At the HISS level, InGa$_{2}$ (space group I4$_{1}$/amd, no. 141) shows a computed band gap E$_{g}$ of 0.00 eV.
According to PBEsol+D3(BJ), In$_{3}$Te (space group R$\bar{3}$m, no. 166) has a computed band gap E$_{g}$ of 0.00 eV.